At the LDA on r2SCAN+rVV10 geometries level, a t-phase (P42/nmc) HfO2(100) capacitor with shorted top and bottom Rh(110) electrodes (8 cation planes, film clamped to the polar phase's lattice, pseudocubic indices, fourfold axis in-plane along the polar phase's long axis, fcc Rh strained to the film, abrupt single-domain model) (remark: not checked against measurements) shows a through-thickness electric field in the film (absolute value) of 0.9 MV/cm.
According to RPBE on r2SCAN+rVV10 geometries, a Pca2_1 Hf0.5Zr0.5O2(001) ferroelectric capacitor with Si-terminated CoSi2(001) electrodes under short-circuit boundary conditions (8 cation planes thick, ordered alloy, fluorite-type CoSi2 strained to fit the film, abrupt single-domain model, polarization counted from cubic fluorite, with 1/2 O removed and 1/2 N added for each outermost cation at its top interface, polarized away from the top interface) (remark: not checked against measurements; the electrode is strained by up to 5.1%) has a through-thickness electric field in the film (positive along P, negative against it) of 0.1 MV/cm.
According to PBEsol on r2SCAN+rVV10 geometries, the TaN/o-Hf0.5Zr0.5O2/TaN stack in short circuit ((001)-oriented Pca2_1 film, Ta-terminated (111) electrodes) (8 cation planes thick, ordered alloy, rock-salt TaN strained to fit the film, abrupt single-domain model, polarization counted from cubic fluorite, with 1/2 O removed and 1/2 N added for each outermost cation at its top interface, polarized toward the top interface) (remark: not checked against measurements; an electrode reconstructed; a band edge is near the Fermi level in r2SCAN+rVV10, so carriers may spill into the film) has a through-thickness electric field in the film (positive along P, negative against it) of -3.3 MV/cm.
At the RPBE on r2SCAN+rVV10 geometries level, a short-circuited W(110)/Hf0.5Zr0.5O2(001)/W(110) capacitor with a polar Pca2_1 film (thickness 8 cation layers, ordered alloy, bcc-W strained to the film's in-plane lattice, single domain, abrupt interfaces, cubic fluorite as the polarization reference, top interface enriched by 1/2 F per outermost cation, polarization pointing down) (remark: not checked against measurements) shows a through-thickness electric field in the film (positive along P, negative against it) of 3.5 MV/cm.
According to TASK on r2SCAN+rVV10 geometries, a short-circuited Ru(0001)/HfO2(111)/Ru(0001) capacitor with a polar Pca2_1 film (6 cation planes thick, hcp Ru strained to fit the film, abrupt single-domain model, polarization counted from cubic fluorite, with 1/2 O removed for each outermost cation at its top interface, polarized away from the top interface) (remark: not checked against measurements) has a through-thickness electric field in the film (positive along P, negative against it) of 2.9 MV/cm.
According to RPBE on r2SCAN+rVV10 geometries, a T-phase (P4mm) PbZr0.5Ti0.5O3 (001) layer between two grounded Cr (001) contacts (17 cation planes thick, ending in PbO, ordered alloy, bcc Cr strained to fit the film, abrupt single-domain model) (remark: not checked against measurements; sensitive to spin; a band edge is near the Fermi level in r2SCAN+rVV10, so carriers may spill into the film) has a through-thickness electric field in the film (positive along P, negative against it) of 0.3 MV/cm.
At the LDA on r2SCAN+rVV10 geometries level, the ZrB2/o-ZrO2/ZrB2 stack in short circuit ((001)-oriented Pca2_1 film, B-terminated (0001) electrodes) (single-domain slab with 8 cation planes, ZrB2 in the AlB2 structure strained to fit it, atomically abrupt interfaces, polarization measured from the cubic fluorite structure) (remark: not checked against measurements) shows a through-thickness electric field in the film (positive along P, negative against it) of 2.6 MV/cm.
At the RPBE on r2SCAN+rVV10 geometries level, a shorted capacitor of wurtzite Al0.67Sc0.33N (0001) between Ti-ended TiN(111) electrodes (8 cation planes thick, ordered alloy with zigzag chains of the rarer cation, rock-salt TiN strained to fit the film, single domain, with 1/3 F added for each outermost cation at its top interface, polarized away from the top interface) (remark: not checked against measurements; the electrode is strained by up to 5.6%; an interface reacted; a band edge is near the Fermi level in r2SCAN+rVV10, so carriers may spill into the film) shows a through-thickness electric field in the film (positive along P, negative against it) of 8.3 MV/cm.